Simulation summary

| Compound | Space group | Theory | Remark | Formation enthalpy [eV/atom] |
|---|---|---|---|---|
| Al<sub>4</sub>Cu<sub>5</sub>Hf | P4/mmm | optB88-vdW | doubtful: it includes the strain energy of another functional's geometry | -0.18 |
| MgS<sub>3</sub>Zn<sub>2</sub> | Cmc2<sub>1</sub> | GGA-PBEsol | - | -1.02 |
| SrYAuS3 | Cmcm | MS1 | doubtful: it includes the strain energy of another functional's geometry | -1.66 |
| Mg<sub>2</sub>PbSe<sub>4</sub>Sn | Pmm2 | SCAN+rVV10 | doubtful: it includes the strain energy of another functional's geometry | -0.90 |
| I<sub>6</sub>Sr<sub>2</sub>Zn | C2/m | r²SCAN+rVV10 | - | -1.73 |
| HfPdSi<sub>2</sub>Zn | I-4m2 | PET-OMat-S (machine-learned potential) | - | -0.47 |
| AgAuBaTe<sub>2</sub> | Cmme | r²SCAN+SOC | - | -0.82 |
| C<sub>2</sub>SiTi | R3m | r²SCAN | - | -0.23 |
| Bi<sub>2</sub>LaY | R-3m | rev-vdW-DF2 | doubtful: it includes the strain energy of another functional's geometry | -1.03 |
| Al<sub>2</sub>Ga<sub>3</sub>In<sub>3</sub>N<sub>8</sub> | P3m1 | PET-MAD-S 1.6 (machine-learned potential) | - | -0.62 |
| As<sub>2</sub>Co<sub>2</sub>Sr | I4/mmm | HSE06 | doubtful: it relaxed to a cell whose proportions differ from the given one's by over 8% | -0.52 |
| PdRu<sub>7</sub> | Im-3m | LDA | doubtful: it includes the strain energy of another functional's geometry | 0.68 |
| TiNbMo | Imma | r²SCAN | - | 0.08 |
| GeMo<sub>4</sub>Sn<sub>3</sub> | P-43m | TM | - | 1.62 |
| Cu<sub>5</sub>SbTe<sub>2</sub> | I4/mmm | LDA | doubtful: it includes the strain energy of another functional's geometry | 0.06 |
| HgMg<sub>2</sub>S<sub>4</sub>Zn | I-42m | vdW-DF2 | - | -1.13 |
| Ge<sub>4</sub>Si<sub>3</sub>Zr | R3m | PET-OMAD-S (machine-learned potential) | - | 0.13 |
| Cu<sub>7</sub>P | Fm-3m | RPA@r²SCAN | - | 0.02 |
| PtAg5 | P4/mmm | TM | - | 0.00 |
| F<sub>4</sub>Lu<sub>3</sub>S<sub>4</sub>Sc | I4mm | GGA-PBEsol | - | -2.91 |
| MnNi<sub>7</sub> | Fm-3m | SevenNet-0 (machine-learned potential) | - | -0.05 |
| AlInLi<sub>2</sub>Se<sub>4</sub> | I-4 | LDA | - | -0.96 |
| PbTaO3 | Pm-3m | r²SCAN | - | -2.22 |
| HfRhSi<sub>2</sub> | Pmn2<sub>1</sub> | HSE06 | - | -0.85 |
| AlCu<sub>2</sub>GaSe<sub>4</sub> | I-42m | rMS-RPBEl | - | -0.47 |
| Se<sub>3</sub>Sn<sub>4</sub>Te | R-3m | PET-MAD-S 1.6 (machine-learned potential) | - | -0.38 |
| CaPbCdO2ICl | Cm | HSE06 | doubtful: it includes the strain energy of another functional's geometry | -1.62 |
| Al<sub>2</sub>VZn | I-4m2 | r²SCAN | - | -0.21 |
| CrPt<sub>5</sub> | P4/mmm | MACE-MPA-0 (machine-learned potential) | - | -0.13 |
| C<sub>6</sub>Ta<sub>2</sub>TiV<sub>3</sub> | P4mm | AM05 | doubtful: it includes the strain energy of another functional's geometry | -0.57 |
| Be<sub>2</sub>Se<sub>3</sub>Te<sub>2</sub>Zn<sub>3</sub> | R3m | GGA-PBEsol | - | -0.53 |
| BPt | P6<sub>3</sub>/mmc | r²SCAN | - | 0.07 |